Simulation summary

Within DFT-HSE06, orthorhombic Al2F2O8P2Sr (P212121) is found to have a calculated band gap of 7.49 eV. trigonal Cr8Ta3V (P3m1) was studied in DFT-r2SCAN, where its calculated band gap equals 0.00 eV. cubic ordered Mg0.25Cd0.75Se (P-43m) was studied in DFT-HSE06, where its calculated band gap equals 2.04 eV. Within DFT-HSE06, monoclinic Cu2Ga2S3Se (C2) is found to have a calculated band gap of 1.94 eV. As measured, CuGaS1.5Se0.5 (alloy, I-42d) has an optical gap of 2.14 eV (temperature not clearly stated, probably 77 K, absorption). monoclinic CLaO (C2/m) was studied in DFT-HSE06, where its calculated band gap equals 4.42 eV. orthorhombic FeO5Se2 (Pbcn) was studied in DFT-HSE06, where its calculated band gap equals 2.83 eV. tetragonal AgAl5Ga (P4/mmm) was studied in DFT-r2SCAN, where its calculated band gap equals 0.00 eV. trigonal Ba3Lu2O9Tc (P-3m1) was studied in DFT-HSE06, where its calculated band gap equals 1.35 eV. Within r2SCAN+rVV10, Fr2CuSb (Cmcm) is found to have a calculated band gap of 1.14 eV. monoclinic C7H2F5NO (P21/c) was studied in r2SCAN+rVV10, where its calculated band gap equals 3.93 eV. monoclinic CsGeRbS3 (C2/m) was studied in DFT-HSE06, where its calculated band gap equals 3.44 eV. Within DFT-HSE06, orthorhombic AgF4LiNi (Imma) is found to have a calculated band gap of 4.07 eV. Within r2SCAN+rVV10, Ca3La2UP6 (C2/m) is found to have a calculated band gap of 0.71 eV. Within r2SCAN+rVV10, tetragonal As3Ba2La4O2 (I4/mmm) is found to have a calculated band gap of 0.00 eV. rhombohedral Hf4S8Sr (R-3m) was studied in DFT-HSE06, where its calculated band gap equals 0.00 eV. Within DFT-HSE06, monoclinic Ag2BaS2Se2Si (C2) is found to have a calculated band gap of 1.56 eV. Within DFT-HSE06, monoclinic CrKS4Zr (Pm) is found to have a calculated band gap of 1.96 eV. triclinic C14H26MgO20S2 (P-1) was studied in r2SCAN+rVV10, where its calculated band gap equals 3.19 eV. trigonal BaBi4Mg5 (P-3m1) was studied in GW (G₀W₀@r2SCAN), where its calculated band gap equals 0.85 eV. tetragonal CaO8ThV2 (I-4m2) was studied in DFT-HSE06, where its calculated band gap equals 4.56 eV. Within DFT-HSE06, orthorhombic CrCuHfS4 (Imma) is found to have a calculated band gap of 1.10 eV. Within r2SCAN+U, AmMoO4 (C2/c) is found to have a calculated band gap of 0.00 eV. monoclinic BiGdO4 (C2/c) was studied in DFT-HSE06, where its calculated band gap equals 2.21 eV. orthorhombic Cs2Se4TiZn (Fddd) was studied in DFT-HSE06, where its calculated band gap equals 2.93 eV. Within DFT-HSE06, tetragonal ordered MgTe0.5Se0.5 (P4/mmm) is found to have a calculated band gap of 1.43 eV. Within DFT-HSE06, La3CoAl2O9 (P-3m1) is found to have a calculated band gap of 4.38 eV. monoclinic barium orthogermanate (P21/m) was studied in DFT-HSE06, where its calculated band gap equals 5.59 eV. Within DFT-r2SCAN, hexagonal Ru5W (P-62m) is found to have a calculated band gap of 0.00 eV. Within DFT-HSE06, La5NS4 (R-3m) is found to have a calculated band gap of 0.00 eV. KZn4Sb3O12 (R3) was studied in DFT-HSE06, where its calculated band gap equals 3.70 eV. Ba2SmBiO6 (R-3) was studied in DFT-HSE06 (remark: 4f levels left out), where its calculated band gap equals 3.71 eV. monoclinic Bi4MnS7 (C2/m) was studied in DFT-HSE06, where its calculated band gap equals 1.61 eV.